First-principles data

Q: What does OFR2 give for InAlGa2PSb3 (Cm)?
A: The mixing enthalpy with respect to R3m InGa3PSb3 and R3m InAl3PSb3 is 1.828 meV per atom.